First-principles data

stannite copper cadmium tin selenide [I4̄2m] was studied in r²SCAN+D4, where its formation energy from the elements equals -0.44 eV per atom.